Task: estimate the DFT-PBE result for ordered Sr0.75Ca0.25Mg2 (space group P3m1, No. 156) (remark: doubtful).
Answer: density of states within about 0.4 eV of the Fermi energy 0.770 states/eV per atom

Task: estimate the DFT (r2SCAN) result for CoFeLa2Si2 (space group P-4m2, No. 115).
Answer: density of states within about 0.4 eV of the Fermi energy 0.518 states/eV per atom

Q: What does DFT (r2SCAN) give for V_{Ti}[0] (site 1 of 2) in O8Ti3W (space group Cmmm, No. 65) (supercell of 24 atoms) (remark: doubtful)?
A: The density of states within about 0.4 eV of the Fermi energy is 0.000 states/eV per atom.

Task: estimate the r²SCAN+D3(BJ) result for Mo3S8Ta (space group P-6m2, No. 187).
Answer: density of states within about 0.4 eV of the Fermi energy 0.177 states/eV per atom

Q: What does GFN1-xTB (tight binding) give for a neutral Ge-on-Sn antisite in SnGe7Si2 (space group Cm) (40-atom cell)?
A: The density of states within about 0.4 eV of the Fermi energy is 0.075 states/eV per atom.

Task: estimate the DFT (LDA) result for V_{Co}[0] (site 1 of 2) in Co3NiSi8 (space group I4/mmm, No. 139) (supercell of 24 atoms).
Answer: density of states within about 0.4 eV of the Fermi energy 0.246 states/eV per atom

Q: What does DFT-PBEsol give for ScCu (space group R-3m)?
A: The density of states within about 0.4 eV of the Fermi energy is 0.825 states/eV per atom.

Q: What does r²SCAN+rVV10 give for V_{Pt}[0] in PdPtSi (space group I-4m2, No. 119) (supercell of 24 atoms)?
A: The density of states within about 0.4 eV of the Fermi energy is 0.390 states/eV per atom.

Q: What does LDA (VWN) give for CoFe2O4 (space group Fd-3m, No. 227)?
A: The density of states within about 0.4 eV of the Fermi energy is 0.946 states/eV per atom, the spin polarisation in the vicinity of the Fermi level is -90.11 % and the maximum local spin moment is 2.111 μ_B.

Q: What does r²SCAN+rVV10 give for Cr_{Mo} in MoNbS2Se2 (space group P-6m2, No. 187) (1 out of 4) (remark: doubtful: the cells may differ in a second way, such as a distortion that only some of them made, so their differences needn't come from the stated change)?
A: The density of states within about 0.4 eV of the Fermi energy is 0.456 states/eV per atom.

Q: What does DFT-PBEsol give for N_{i}[0] in HfN3Ti2 (space group I4/mmm, No. 139) (supercell of 30 atoms)?
A: The density of states within about 0.4 eV of the Fermi energy is 0.334 states/eV per atom.

Task: estimate the LAK result for NbSe4W (space group P-6m2, No. 187).
Answer: density of states within about 0.4 eV of the Fermi energy 0.378 states/eV per atom

Q: What does vdW-DF-cx give for Ta3VW2N6 (space group Pmm2)?
A: The density of states within about 0.4 eV of the Fermi energy is 0.349 states/eV per atom.

Q: What does DFT-PBE give for AsC4La4P3Zn8 (space group I4mm, No. 107) (remark: doubtful)?
A: The density of states within about 0.4 eV of the Fermi energy is 0.144 states/eV per atom.

Q: What does vdW-DF2 give for Au_{Mg} (14-fold site) in K2Mg5Sn3 (space group I4/mmm, No. 139) (10% Au-doped)?
A: The density of states within about 0.4 eV of the Fermi energy is 0.426 states/eV per atom.

Task: estimate the DFT (LDA) result for As_{Se} in ordered Zr0.5Ti0.5SSe (space group P-3m1, No. 164) (1 out of 8).
Answer: density of states within about 0.4 eV of the Fermi energy 0.368 states/eV per atom

Q: What does DFT (LDA) give for Al substituting for Si (next to 1 Co, 6 Ni and 6 Si) in CoNi3Si4 (space group R3) (12.5% Al) (remark: doubtful: the average over energy may be far from the value at the Fermi level itself, and can even change the other way)?
A: The density of states within about 0.4 eV of the Fermi energy is 0.339 states/eV per atom.

Task: estimate the DFT-PBE result for alpha-Zr (space group P63/mmc).
Answer: density of states within about 0.4 eV of the Fermi energy 1.077 states/eV per atom

Task: estimate the DFT (LDA) result for AlC2W3 (space group P6_3/mmc, No. 194).
Answer: density of states within about 0.4 eV of the Fermi energy 0.626 states/eV per atom

Q: What does DFT-PBE give for a two-dimensional structure of NbS4W?
A: The density of states within about 0.4 eV of the Fermi energy is 0.433 states/eV per atom.

Task: estimate the DFT (r2SCAN) result for CaIrO3 (space group Cmcm, No. 63).
Answer: density of states within about 0.4 eV of the Fermi energy 0.531 states/eV per atom and maximum local spin moment 0.000 μ_B

Q: What does SCAN give for Co_{Cu} in fluorite-type Al2Cu (25% Co-doped)?
A: The density of states within about 0.4 eV of the Fermi energy is 0.357 states/eV per atom.

Task: estimate the optB86b-vdW result for V_{Si}[0] (site 1 of 3) in CGe4Si3 (space group P3m1, No. 156) (supercell of 32 atoms).
Answer: density of states within about 0.4 eV of the Fermi energy 0.154 states/eV per atom

Q: What does AM05 give for A15 Mo3Ge (space group Pm-3n)?
A: The density of states within about 0.4 eV of the Fermi energy is 0.495 states/eV per atom.

Task: estimate the DFT (r2SCAN) result for PtSeTe (space group P3m1, No. 156) (remark: doubtful).
Answer: density of states within about 0.4 eV of the Fermi energy 0.289 states/eV per atom

Task: estimate the DFT (r2SCAN) result for FeCuCo2Mn2Ni2 (space group P4mm) (remark: doubtful).
Answer: density of states within about 0.4 eV of the Fermi energy 0.582 states/eV per atom and spin polarisation in the vicinity of the Fermi level -45.46 %

Q: What does optB88-vdW give for W2ReO9 (space group Cmmm)?
A: The density of states within about 0.4 eV of the Fermi energy is 0.138 states/eV per atom.

Q: What does AM05 give for L21 AlFe2Mn (remark: not the ground state)?
A: The density of states within about 0.4 eV of the Fermi energy is 0.917 states/eV per atom, the spin polarisation in the vicinity of the Fermi level is 73.59 % and the maximum local spin moment is 2.230 μ_B.

Task: estimate the DFT-PBEsol result for N_{i}[0] in Pt (space group Fm-3m, No. 225) (supercell of 27 atoms) (remark: doubtful).
Answer: density of states within about 0.4 eV of the Fermi energy 1.335 states/eV per atom

Q: What does PBE+D3(BJ) give for Ag5O6Pb2 (space group P-31m, No. 162)?
A: The density of states within about 0.4 eV of the Fermi energy is 0.105 states/eV per atom.

Q: What does DFT (r2SCAN) give for Hf3TiN4 (space group I4/mmm)?
A: The density of states within about 0.4 eV of the Fermi energy is 0.356 states/eV per atom.

Task: estimate the DFT-PBE result for O_{i}[0] in O4RuTi (space group P-42_1m, No. 113) (supercell of 24 atoms).
Answer: density of states within about 0.4 eV of the Fermi energy 0.492 states/eV per atom